Simulation summary

Ba4Bi5As2 (P2/m) | r²SCAN+rVV10 | energy of the cheapest swap of two unlike atoms: 0.24 eV
Wadsley–Roth Nb9VO25 | r²SCAN | energy of the cheapest swap of two unlike atoms: 1.07 eV